[LAK ΔSCF on r2SCAN geometries] amorphous In-Ga-Zn-O (In:Ga:Zn = 3:1:2), Zn atom (neighbours O at 1.90, 1.93, 1.98 and 2.00 Å; nearest metal In at 2.74 Å; 3.99 Å from the defect) at interstitial H (charge +1; as a hydroxyl; nearest metals In at 2.6 Å, In at 2.6 Å, In at 2.7 Å, Ga at 2.8 Å and Ga at 2.9 Å) (remark: not checked against measurements; a learned potential made the glass; without the cell's charged background, about 0.2 eV higher per unit of positive charge): core-level Zn 2p binding-energy shift (relative to its element's mean in the defect-free film) = -0.53 eV
[r2SCAN+rVV10] monoclinic (P21/c) HfO2 with Se on 6.25% of the anion sites, stress-free, Hf32O60Se4 cell: monoclinic angle = 97.9 degrees, volume per cation site = 35.94 Å³
[HSE06-D3(BJ)//r2SCAN+rVV10] amorphous SiO2 with 4.1 OH/nm², reaction O-H* + Ru(tmm)(CO)3 → O-Ru(CO)3(tmm·H)* (Ru(tmm)(CO)3 = tricarbonyl(trimethylenemethane)ruthenium) at a full inhibitor layer of (tert-butyl)(dimethylamino)dimethylsilane (bound by SiMe2(tBu)(NMe2) + H* → SiC6H15* + C2H7N; 2.1 per nm²), less one molecule per cell,, 1.45 nm² cell (remark: not checked against measurements; one patch of a glass that a learned potential made; the slab has a lower form): reaction energy (from the separated reactants to the adsorbed products) = -0.37 eV
[r2SCAN+rVV10] amorphous Ta2O5 with 4.7 OH/nm², reaction O-H* + hexyne → O-(hexyne·H)* (hexyne = 3-hexyne), 1.27 nm² cell (remark: not checked against measurements; one patch of a glass that a learned potential made; the slab has a lower form): reaction energy (from the separated reactants to the adsorbed products, with the surface annealed) = -1.79 eV
[HSE06 on r2SCAN geometries] amorphous In-Ga-O with In:Ga = 1:2, O atom (bonded to 2 In and 2 Ga at 1.87 to 2.28 Å), defect-free, quenched sample 1 (remark: such values missed their lab check; a learned potential made the glass): quadrupole coupling C_Q of ¹⁷O = 2.54 MHz
[RPBE//rev-vdW-DF2] Ti(NH2)Br4(a) → Ti(NH2)Br3(a) + Br(a) on TiN(100)-N/Ti (remark: this method puts whole depositions too far uphill): reaction energy (each species adsorbed separately) = -0.88 eV
[transition-state theory on r2SCAN-D4//PBE0-D3(BJ)] the gas-phase reaction TiCl3(OiPr) → TiHCl3 + Me2CO (remark: not checked against measurements; the saddle lies below the separated products; a structure keeps a stray imaginary mode): log10 of the high-pressure rate constant in s⁻¹ (200 °C) = -9.7, log10 of the high-pressure rate constant in s⁻¹ (300 °C) = -5.6, log10 of the high-pressure rate constant in s⁻¹ (400 °C) = -2.8
[binary-encounter-Bethe (BEB) theory on Hartree-Fock orbitals with an ωB97M-V threshold] gaseous InH2(OiPr), name: dihydrido(isopropoxo)indium (remark: not checked against measurements): peak total electron-impact ionization cross section = 14.8 Å², electron energy at the peak of the ionization cross section = 78 eV
[r2SCAN+rVV10] Rh4/Cu(100), lowest form found, unreacted with the surface (remark: this method missed its lab check; a larger cell may hold a lower, longer shape): binding energy per atom against isolated adatoms (positive if bound) = 0.69 eV, energy to detach one atom as an isolated adatom = 1.19 eV, energy per atom relative to the bulk metal = 1.00 eV, binding energy per atom against free atoms (positive if bound) = 4.79 eV, energy to split into adsorbed clusters of 2 and 2 atoms = 1.37 eV
[r2SCAN on HSE06 geometries] α-alumina (R-3c), substitutional nitrogen impurity at the oxygen site adjacent to a substitutional carbon impurity at the oxygen site, charge 0, spin 1/2, about C1 symmetry, nucleus: Al with 5 O at 1.84 to 2.01 Å and 1 N at 1.92 Å, 2.81 Å from the atom with the most spin (remark: the isotropic part lacks core polarization): isotropic ²⁷Al hyperfine coupling a = 64.7 MHz, axial ²⁷Al hyperfine coupling b (A∥ = a + 2b) = 3.87 MHz
[r2SCAN+rVV10] tBuCOOH adsorbed on amorphous HfO2 with 6.7 OH per nm², coverage 0.84 per nm², intact (remark: one small patch, and a learned potential made the glass; at best metastable, as a reacted form is lower in r2SCAN+rVV10): deformation energy of the surface = 0.30 eV, deformation energy of the adsorbate = 0.21 eV, interaction energy of the deformed adsorbate and surface = -2.09 eV, nonlocal dispersion term of the adsorption energy = -0.51 eV
[r2SCAN + T-matrix and Boltzmann transport] ZnInGaO4 (R3m), vacancy on O's site, ordered model, (3 Ga + 1 Zn)-coordinated O site, charge +2, no free-carrier scattering, 1e20 defects/cm³ (remark: this method missed its lab check on dopants that give free carriers; the defect's scattering is probably a little low; the change in the bonds probably reaches beyond the atoms calculated; the real, disordered material conducts heat much less well; a lower structure may have been missed; this charge state may not be the stable one): mean phonon-defect scattering rate (0.5 THz) = 0.035 ns⁻¹, mean phonon-defect scattering rate (1 THz) = 0.52 ns⁻¹, mean phonon-defect scattering rate (1.5 THz) = 2.6 ns⁻¹, mean phonon-defect scattering rate (2 THz) = 8.4 ns⁻¹, mean phonon-defect scattering rate (3 THz) = 68 ns⁻¹, mean phonon-defect scattering rate (4 THz) = 85 ns⁻¹
[scalar-relativistic r2SCAN] two-atom system of uncharged C and Ti in free space, lowest electronic state found, spin-unrestricted: net number of unpaired spins (1.2 Å apart) = 0.00, net number of unpaired spins (1.3 Å apart) = 0.00, net number of unpaired spins (1.4 Å apart) = 0.00
[r2SCAN with a full core hole] amorphous In-Ga-Zn-O (In:Ga:Zn = 2:2:1), O atom (neighbours Ga at 1.88 Å (which has 4 O), In at 2.08 Å (4 O), In at 2.15 Å (6 O), In at 2.40 Å (6 O)), defect-free, quenched sample 3, 1 eV broadening, energy scale calibrated to ZnO's measured peak (remark: not checked against measurements; a learned potential made the glass): peak cross-section of the O K-edge absorption (1st of 3 peaks) = 0.92 Mb, peak cross-section of the O K-edge absorption (2nd of 3 peaks) = 1.19 Mb, peak cross-section of the O K-edge absorption (3rd of 3 peaks) = 0.55 Mb
[HISS] an O vacancy in amorphous Ga-Zn oxide (Ga:Zn = 1:1), 162-atom sample no. 7 (remark: a learned potential made the glass; not checked against measurements): long-range migration barrier from the deepest site (charge +2) = 2.05 eV
[B2GP-PLYP-D3(BJ)//ωB97X-D3(BJ)] gas-phase bond fission of GeF2I2 yielding GeF2I + I (remark: not checked against measurements): bond dissociation energy at 0 K = 2.56 eV
[r2SCAN+rVV10] HfO2 + 3.12 at.% Sr (cation basis), orthorhombic Pbca, antipolar, with 1.56% of O sites empty to balance the dopant charge, clamped to the polar phase's (001) plane at 0% biaxial strain, in its own lowest orientation, one quasi-random Hf31SrO63 cell: volume per cation site = 33.35 Å³, mean in-plane stress (positive if tensile) = 1.4 GPa
[ωB97X-D3(BJ)] gaseous ZrF4(PH3)⁻, doublet, anion of: tetrafluoro(phosphine)zirconium: shortest Zr-F distance (center to ligand) = 1.982 Å, longest Zr-F distance (center to ligand) = 1.992 Å, Zr-P distance = 2.694 Å, smallest F-Zr-F angle = 93 degrees, largest F-Zr-F angle = 156 degrees, smallest F-Zr-P angle = 81 degrees
[DFT (r2SCAN)] gallium nitride (P63mc), wurtzite structure, in shear on (11-22) along [11-2-3], other stresses relaxed: volume change (at 1.4% shear strain) = 0.0 %, volume change (at 3.5% shear strain) = 0.0 %, volume change (at 7% shear strain) = -0.1 %, volume change (at 10.5% shear strain) = -0.2 %, volume change (at 14% shear strain) = -0.3 %, volume change (at 17.5% shear strain) = -0.5 %
[harmonic transition-state theory on optB88-vdW//rev-vdW-DF2] reaction Ru(tmm)(CO)3* + O* → Ru(CH2C(CH)CH2)(CO)3* + OH* on Ru(10-11), tmm: trimethylenemethane (remark: the same calculation in rev-vdW-DF2 missed its lab check on barriers): log10 of the forward rate constant in s⁻¹ (200 °C, per site at unit coverages) = -0.6, log10 of the forward rate constant in s⁻¹ (300 °C, per site at unit coverages) = 1.8, log10 of the forward rate constant in s⁻¹ (400 °C, per site at unit coverages) = 3.5, log10 of the backward rate constant in s⁻¹ (300 °C, per site at unit coverages) = -0.7
[r2SCAN+rVV10] hydroxylated wz-ZnO(0001) with 5.6 OH per nm² in bridging positions, gain peak (mostly the antisymmetric C-H stretch of CH3 bonded to Si) in the infrared difference spectrum (after less before, reacting groups only, field normal to the surface, 20 cm-1 line width) of the step O-H* + SiMe3(NMe2) → O-SiMe3* + HNMe2, 1.1 nm² cell (remark: not checked against measurements; the slab has an unscreened polarization field; the product may have lower forms): infrared intensity gained (per cell, as that of one line of the same height) = 26 km/mol
[PW6B95-D3(BJ)//ωB97X-D3(BJ)] pre-reactive complex for the silylation reaction AlF3 + SiHCl3 → Al(SiCl3)F2 + HF in the gas phase, singlet (remark: not checked against measurements): enthalpy at 298 K relative to the separated reactants = -51.1 kJ/mol
[scalar-relativistic Hartree-Fock] two-atom system of uncharged He and Ir in free space, lowest electronic state found, relative to the separate atoms (remark: not checked against measurements; lacks spin-orbit coupling, which matters here): interaction energy (2 Å apart) = 0.751 eV, interaction energy (2.2 Å apart) = 0.567 eV, interaction energy (2.4 Å apart) = 0.427 eV, interaction energy (2.6 Å apart) = 0.270 eV, interaction energy (2.8 Å apart) = 0.168 eV
[rev-vdW-DF2//r2SCAN+rVV10] amorphous AlOF, reaction Al* + 3 F* + Ga(NMe2)3(g) → Al vacancy + AlF2(NMe2)(g) + GaF(NMe2)2(g) at a top Al atom (originally bonded to 4 F and 2 O), in a rebuilt form of the surface, 1.39 nm² cell (remark: r2SCAN+rVV10 missed its lab check on which materials etch; one site of one small amorphous model): overall reaction energy per atom removed = 4.82 eV
[DFT (r2SCAN)] dititanium nitride (P42/mnm), germanium diffusing interstitially: magnetic moment of Ge (at the transition state) = 0.0 μB, relaxation volume (at the transition state) = 14.9 Å³, shortest Ge-Ti distance (at the transition state) = 2.24 Å, shortest Ge-N distance (at the transition state) = 2.61 Å
[HISS] an O vacancy with added N near the interface of amorphous SiO2 on amorphous InGaZnO4, 0.3 Å into the amorphous SiO2 from interface 1 (remark: one site in one model; a nearby site is lower; a lower state of another sort isn't counted; includes a wider rearrangement of the stack; not checked against measurements): passivation reaction energy (negative if exothermic) exchanging atoms with N2 molecules (Fermi level at mid-gap of amorphous InGaZnO4) = 1.24 eV, passivation reaction energy (negative if exothermic) from NH3, releasing 3/2 H2 (Fermi level at mid-gap of amorphous InGaZnO4) = 2.47 eV
[harmonic transition-state theory on RPBE//rev-vdW-DF2] conversion of adsorbed NH3 and adsorbed oxygen into adsorbed NH2 and adsorbed OH on Al/Ni-terminated NiAl(110): log10 of the forward rate constant in s⁻¹ (200 °C, per site at unit coverages) = 3.6, log10 of the forward rate constant in s⁻¹ (300 °C, per site at unit coverages) = 5.0, log10 of the forward rate constant in s⁻¹ (400 °C, per site at unit coverages) = 6.0, log10 of the backward rate constant in s⁻¹ (300 °C, per site at unit coverages) = 10.3
[PBEsol + Boltzmann transport] CsCl-type MgAg (remark: the same calculation in r2SCAN missed its lab check): phonon-limited resistivity at 295 K = 3.68 μΩ cm, phonon-limited resistivity at 373 K = 4.72 μΩ cm, phonon-limited resistivity at 673 K = 8.64 μΩ cm
[transition-state theory on rev-vdW-DF2//r2SCAN+rVV10] monoclinic ZrO2(-111), hydroxylated (4.5 bridging OH per nm²), HfCl4 adsorbed on a full inhibitor layer of (dimethylamino)trimethylsilane (bound by SiMe3(NMe2) + H* → SiC3H9* + C2H7N; 3.0 per nm²), less one molecule per cell,, 1.33 nm² cell, gas at 10 Pa (remark: not checked against measurements; with estimated vibrations): log10 of the equilibrium fractional coverage by the intact molecule, ignoring reactions (250 °C) = 0.0
[scalar-relativistic r2SCAN] an isolated pair of neutral F and Ge atoms, lowest electronic state found, head-on collision, by centre-of-mass energy (remark: not checked against measurements): distance of closest approach (at 1 eV) = 1.304 Å, distance of closest approach (at 3 eV) = 1.263 Å, distance of closest approach (at 10 eV) = 1.169 Å, distance of closest approach (at 30 eV) = 1.028 Å, distance of closest approach (at 100 eV) = 0.830 Å, distance of closest approach (at 300 eV) = 0.615 Å
[ωB97M-V//ωB97X-D3(BJ)] gas-phase dissociation Zr(allyl)Cl3 → Zr(allyl)Cl2 + Cl (remark: not checked against measurements): bond dissociation energy at 0 K = 4.43 eV
[B3LYP-D4/C-PCM] the aqueous oxidation of the Si-Si bond of SiH(SiH3)2-SiH3 (a cluster model of silicon) by H2O2 with NH3, 3 further explicit waters, etchant at 1 mol/L, its parts already together, multistep oxidation (remark: this method missed its lab check): Gibbs energy rise at 25 °C (between the two points that set ωB97M-V's barrier) = 87.4 kJ/mol